First-principles data

Mn2IrAl in F-43m, (110) surface, 8.3 Å film by DFT (LDA) → computed electronic band gap 0.00 eV
Sn5Si3Ge2 in Cm by mBEEF (remark: doubtful: it includes the strain energy of another functional's geometry) → energy relative to the composition-weighted average of SnGe and SnSi in their Cm forms 9.690 meV per atom
trigonal MgCd2HgS4 in P3m1, neutral S_Hg center, 32-atom supercell, referenced to the pure elements by rSCAN (remark: doubtful: it includes the strain energy of another functional's geometry) → formation enthalpy 1.70 eV
orthorhombic caesium calcium bromide (CsCaBr3) in Cmcm, Ba_Cs center, 1 out of 6 by DFT-r2SCAN → unit-cell parameter a 4.368 Å, cell length b 14.57 Å, lattice constant c 11.13 Å, mean distance between the dopant and its 8 nearest neighbours 3.467 Å, lattice volume change on a per-atom basis -2.149 %
cubic Mn2FeSn in F-43m, (110) slab, 6.3 Å thick by DFT-PBEsol → computed electronic band gap 0.00 eV
tetragonal InGaAl2P4 in I-42m, Zn_Al center, 1 out of 16 by DFT-r2SCAN → unit-cell parameter a 5.579 Å, lattice constant c 11.11 Å, mean distance between the dopant and its 4 nearest neighbours 2.376 Å, lattice volume change on a per-atom basis -0.074 %
Rb3NbS2Te2 in Fmm2 by DFT (LDA) → formation enthalpy -1.04 eV/atom
Ni2Au3CuSn6 in P-31m by DFT-HSE06 (remark: doubtful: it includes the strain energy of another functional's geometry) → formation enthalpy -0.19 eV/atom
rhombohedral Ti2Se3 in R-3 by DFT-HSE06 (remark: doubtful: it includes the strain energy of another functional's geometry) → formation enthalpy -1.31 eV/atom
Sc6InGa in P4/mmm, Ta substituting for Sc (next to 4 In and 8 Sc), 1 in 24 by HISS → N(E) within ~0.4 eV of EF 1.008 states/eV per atom
trigonal Ni6AuAg3In2 in P3m1, neutral Au_In center (13-fold site), 36-atom host supercell by BEEF-vdW → N(E) within ~0.4 eV of EF 1.065 states/eV per atom
orthorhombic MgSc6Ir5 in Immm, (001) slab, 6.9 Å thick by SevenNet-0 (machine-learned potential) → surface energy per unit area 1.37 J/m²
trigonal Mo2Se3Te in P3m1 by r2SCAN+rVV10 → unit-cell parameter a 3.366 Å, lattice constant c 13.37 Å
tetragonal MgLaPd2Ga in I-4m2, Ca_La center, 1 out of 5 by DFT-r2SCAN → unit-cell parameter a 4.141 Å, lattice constant c 11.83 Å, mean distance between the dopant and its 8 nearest neighbours 3.230 Å, lattice volume change on a per-atom basis -0.807 %
tetragonal Zr3Fe2Ir in P4/mmm, (110) slab, 4.5 Å thick by DFT-PBEsol → surface energy per unit area 1.84 J/m²
tetragonal Si7C3 in I-4m2 by DFT (LDA) → N(E) within ~0.4 eV of EF 0.147 states/eV per atom
rhombohedral LaFeAl2O6 in R3 by MS-B86bl (remark: not the ground state) → maximum spin magnetic moment on a single atom 4.049 μ_B
Cs3H2F in Immm by HISS+SOC (remark: doubtful) → CBM effective mass 0.75 mₑ
hexagonal PdAg in P-6m2, (11-20) slab, 5.6 Å thick by DFT-HSE06 → N(E) within ~0.2 eV of EF 0.313 states/eV per atom
orthorhombic Hf4Zr2C3N3 in Pmm2, neutral V_Hf center (site 1 of 4), 24-atom supercell, referenced to the pure elements by DFT-r2SCAN → formation enthalpy 6.22 eV
tetragonal Ca2Cu4ZnSi3 in P-4m2, neutral Cu_Si center (4-fold site), 30-atom host supercell by DFT-PBEsol → N(E) within ~0.4 eV of EF 0.425 states/eV per atom
ScCo4Sn2Ge4 in I-42m, (001) surface, 4.1 Å film by DFT-r2SCAN → surface energy per unit area 1.54 J/m²
Hf7ZrSi8 in Cm by optB88-vdW (remark: doubtful: it includes the strain energy of another functional's geometry) → formation enthalpy -0.76 eV/atom
NbV3O10 in Pm by r2SCAN+D3(BJ) → formation enthalpy -2.54 eV/atom
triclinic CsLiTeBr5Cl in P1 by DFT-PBEsol → formation enthalpy -1.16 eV/atom
MgAl2GeN4 in Pm, O substituting for N (next to 1 Al, 1 Ge and 2 Mg), 1 in 16 by DFT (LDA) (remark: doubtful: it includes the strain energy of another functional's geometry) → energy of substitution -1.08 eV
SrCaIr2In8 in Pmm2 by DFT-r2SCAN → mean atomic volume 23.8 Å^3/atom
orthorhombic Cd3Se2Te in Imm2, (100) slab, 13.2 Å thick by DFT-PBEsol → electron affinity 4.39 eV
monoclinic Mn3IrRhSe8 in Cm by DFT-PBEsol (remark: not the ground state) → total magnetic moment per atom 0.84 Bohr magnetons per atom
Rh2Pd13 in P-1, (001) surface, 7.6 Å film by DFT-HSE06 (remark: doubtful: it includes the strain energy of another functional's geometry) → surface energy per unit area 1.87 J/m²
rhombohedral Ba8Pd3P in R-3m, S_P center, 1 out of 4 by DFT-PBEsol → N(E) within ~0.4 eV of EF 0.787 states/eV per atom
cubic K3WS4 in I-43m by TASK → N(E) within ~0.2 eV of EF 0.931 states/eV per atom